Simulation summary

According to r2SCAN+rVV10, the band of the antisymmetric C-H stretch of CH3 bonded to C (2 modes per cell) at the reacting site after the step O-H* + Si(nPr)Cl3 → O-Si(nPr)Cl2* + HCl on α-cristobalite SiO2(101) with 4.9 single silanols per nm² (1.6 nm² cell) (remark: the product may have lower forms) has a mean bond length ⟨r⟩ of the stretching bonds of 1.094 angstrom and a longitudinal interatomic force constant (Cartesian IFC) of the bond of 29.7 eV/Å².
At the rev-vdW-DF2 level, the band of the Si-Cl stretch of Cl bonded to Si (mixed with the motion of the slab's own bonds; one mode per cell) at the reacting site before the step Cl* + H* → HCl(g) (at the two atoms of one dimer (Si-Cl and Ge-H)) on otherwise clean Si(001)-2×1 (2.4 nm² cell) shows a mean bond length ⟨r⟩ of the stretching bonds of 2.097 angstrom.